{"formula": "Cs2W2O7", "sg": "P2_1/c, No. 14", "xc": "r2SCAN", "cell volume per atom [Å^3/atom]": 17}